Calculated properties

cubic RaSrCaSeO6 (F-43m, #216) was studied in r2SCAN, where its calculated minimum direct band gap with spin-orbit coupling equals 3.07 eV. Within r2SCAN, tetragonal Sc2Rh4Pt2B (I4/mmm, #139) is found to have a ratio of absorption cross-section to particle volume for a small sphere suspended in water at wavelengths of 400 to 700 nm of 10 μm²/μm³ and a ratio of absorption cross-section to particle volume for a small sphere suspended in water at wavelengths of 700 to 1350 nm of 5.8 μm²/μm³. Within r2SCAN, rhombohedral Zr2Ni3Si (R-3m, #166) is found to have a 4d-projected local density of states at the Fermi level per eV per zirconium atom of 1.16, a 3d-projected local density of states at the Fermi level per eV per nickel atom of 0.74 and a 3p-projected local density of states at the Fermi level per eV per silicon atom of 0.19. Within r2SCAN, trigonal MgPd2CuGa2 (P-3m1, #164) is found to have an elastic shear modulus of 34.6 GPa, a tensile modulus of 92.0 GPa, a lateral contraction ratio ν of 0.33, a density of 8.38 g/cc, a bulk modulus of 88.4 GPa and a Ranganathan–Ostoja-Starzewski anisotropy index of 1.8. Within HSE06, tetragonal Li6CuF8 (I4/mmm, #139) is found to have a maximum absolute site-projected moment within Cu spheres of 0.82 Bohr magnetons. CdAl2Se2S2 (C2) was studied in r2SCAN, where its magnitude of CQ(S) equals 12.5 MHz and its max. NQR freq. (S) equals 6.35 MHz. Within r²SCAN+rVV10, monoclinic sodium tantalum chloride (NaTaCl6) (P2_1/c, #14) is found to have a pressure coefficient of the band gap dE_g/dP of -44.3 meV/GPa, a calculated band gap volume deformation potential of 0.63 eV, a calculated V(∂Eg^dir/∂V) of 0.29 eV and a bulk modulus of 14.2 GPa. C7H5ClN2O (P21/c) was studied in r²SCAN+rVV10 shifted to the HSE06 gap, where its photon energy at which the direct absorption coefficient reaches 1 μm⁻¹ equals 4.48 eV, its calculated blueshift of the absorption onset from the bandgap equals 0.31 eV, its photon energy at which the direct absorption coefficient reaches 10 μm⁻¹ equals 4.51 eV, its linear absorption coefficient (direct transitions, 589 nm) equals 0.00 per μm and its ideal solar cell efficiency for a 0.5 μm thick absorber with direct absorption only equals 0.0 %. Within r2SCAN, monoclinic Y3AuGa3 (C2/m, #12) is found to have a Ga–Ga nearest-neighbor distance of 2.57 Å, a nearest-neighbour Au–Ga distance of 2.58 Å and a nearest-neighbour Y–Ga distance of 3.06 Å. Within r²SCAN+U, orthorhombic nickel(II) sulfate (NiSO4) (Cmcm, #63) is found to have an elastic stiffness constant C11 of 257 GPa, an elastic stiffness constant C12 of 64.9 GPa, an elastic stiffness constant C13 of 74.3 GPa, an elastic stiffness constant C22 of 155 GPa, an elastic stiffness constant C23 of 42.3 GPa and an elastic stiffness constant C33 of 123 GPa. Within r²SCAN+rVV10 shifted to the HSE06 gap, triclinic C8H11NO2S (P-1, #2) is found to have a 589 nm refractive index for polarization 37° off the c-axis of 1.57, a n(589 nm) at 29° from the a axis of 1.81 and an index of refraction at 589 nm along a principal axis tilted 40° from b of 1.88. Within r2SCAN, rhombohedral Zr2MnZn16 (R3m, #160) is found to have a magnetization M of 0.00 μB/atom. Within r2SCAN, monoclinic WMo4Al (C2/m, #12) is found to have an imaginary part of the dielectric constant due to interband transitions at 0.5 eV of 73, an imaginary part of the dielectric constant due to interband transitions at 0.75 eV of 53, an imaginary part of the dielectric constant due to interband transitions at 1 eV of 49, an imaginary part of the dielectric constant due to interband transitions at 1.25 eV of 48, an imaginary part of the dielectric constant due to interband transitions at 1.5 eV of 40 and an imaginary part of the dielectric constant due to interband transitions at 2 eV of 33. trigonal PbMgCr2O8 (P-3m1, #164) was studied in r2SCAN, where its energy above hull (E_hull) equals 24 meV/atom, its cohesive energy per atom equals 4.85 eV per atom, its density equals 4.40 g/cc and its formation enthalpy with spin-orbit coupling equals -1.966 eV per atom. Within r2SCAN, orthorhombic BaAuScSe2S (Cmcm, #63) is found to have a ΔHf of -1.63 eV per atom. orthorhombic Li2VCl4 (Cmmm, #65) was studied in r²SCAN+U, where its effective mass of electrons along the crystallographic c axis equals 1.6 m₀, its electron effective mass along a equals 2.4 m₀ and its effective electron mass in the b direction equals 28 m₀. Within r2SCAN, orthorhombic WRh2Zn2 (Cmmm, #65) is found to have a 5d-projected local density of states at the Fermi level per eV per tungsten atom of 0.69, a 4d-projected local density of states at the Fermi level per eV per rhodium atom of 0.41 and a 3d-projected local density of states at the Fermi level per eV per zinc atom of 0.007. monoclinic CaH2Cl6 (C2/c, #15) was studied in r²SCAN with spin–orbit coupling, where its r2SCAN band gap with spin-orbit coupling equals 3.39 eV. orthorhombic Y3Au2In2 (Cmmm, #65) was studied in r2SCAN, where its mean atomic volume equals 24.4 Å^3/atom. monoclinic K3TlIn2Br6 (C2/m, #12) was studied in r²SCAN+rVV10, where its K 3p electron count per atom (filled states) equals 6.0, its centre of gravity of the occupied K 3p states with respect to the top of the valence band equals -12.76 eV, its Tl 6s electron count per atom (filled states) equals 2.0, its centre of gravity of the occupied Tl 6s states with respect to the top of the valence band equals -3.85 eV, its Tl 6p electron count per atom (filled states) equals 0.8 and its In 5s electron count per atom (filled states) equals 1.9. monoclinic Ag2CuGaF6 (P2_1/c, #14) was studied in HSE06, where its calculated E_gap equals 0.74 eV. triclinic CsHg2VCl8 (P-1, #2) was studied in HSE06, where its calculated minimum direct band gap equals 3.01 eV and its bandgap calculated with spin–orbit coupling (SOC) equals 3.01 eV. Within r2SCAN, hexagonal LaIr3Si2 (P6/mmm, #191) is found to have an imaginary part of the dielectric constant due to interband transitions at 0.5 eV of 51, an imaginary part of the dielectric constant due to interband transitions at 0.75 eV of 17, an imaginary part of the dielectric constant due to interband transitions at 1 eV of 13, an imaginary part of the dielectric constant due to interband transitions at 1.25 eV of 12, an imaginary part of the dielectric constant due to interband transitions at 1.5 eV of 12 and an imaginary part of the dielectric constant due to interband transitions at 2 eV of 17. tetragonal Ca2NiRh4As3 (P-4m2, #115) was studied in r2SCAN, where its nearest-neighbour Rh–As distance equals 2.38 Å, its nearest-neighbour Ni–Rh distance equals 2.43 Å and its nearest-neighbour Ca–Rh distance equals 3.15 Å. monoclinic C4H14Cl4CuN2 (P2_1/c, #14) was studied in r²SCAN+rVV10, where its effective mass of electrons equals 7.00 m₀. Within r²SCAN+U, LaCrO3 (Imma) is found to have an effective electron mass in the b direction of 0.64 m₀, an effective mass of electrons along the crystallographic c axis of 1.5 m₀ and an electron effective mass along a of 1.5 m₀. BaPdCuGa (R3m) was studied in r2SCAN (remark: metallic, and in good metals electrons carry most of the heat), where its electronic thermal conductivity LσT at 300 K (Wiedemann–Franz) equals 23 W m⁻¹ K⁻¹, its B/G equals 2.91, its longitudinal sound velocity vL equals 3.54 km s⁻¹, its transverse speed of sound equals 1.72 km s⁻¹, its mean sound velocity vm equals 1.93 km s⁻¹, its θ_Debye equals 201 K and its κL,min equals 0.47 W m⁻¹ K⁻¹. Within r²SCAN+U, tetragonal NiCoGaO4 (P4_122, #91) is found to have a pressure coefficient of the band gap dE_g/dP of 7.7 meV/GPa, a calculated band gap volume deformation potential of -1.61 eV, a calculated V(∂Eg^dir/∂V) of -1.78 eV, a volume scaling exponent of the magnetic moment of 2.97 and a bulk modulus of 209 GPa. Within r²SCAN+U+rVV10, monoclinic NaMnSn2Cl8 (P2/m, #10) is found to have a Mn spin moment magnitude (with SOC) of 4.41 Bohr magnetons. Within r²SCAN+rVV10, C14H12F2N2O3 (P-1) is found to have an electron density-of-states effective mass of 13 m₀, an effective density of states in the conduction band at 300 K of 1.2e+21 cm⁻³, an energy difference between the first and second conduction bands of 0.10 eV, a hole effective mass mp* of 25 m₀, an effective hole mass for density of states calculations of 14 m₀ and a valence-band effective DOS at 300 K of 1.3e+21 cm⁻³. tetragonal Ca2InSn (P4/mmm, #123) was studied in r2SCAN, where its mean Bader atomic volume of calcium equals 15.4 Å^3, its mean Bader atomic volume of indium equals 40.4 Å^3 and its mean Bader atomic volume of tin equals 42.2 Å^3. Within r2SCAN, tetragonal Rb5Au2Te (I4/mcm, #140) is found to have a wavelength of the reflectance dip of 660 nm and a reflectivity at the bottom of the spectral dip of 8 %.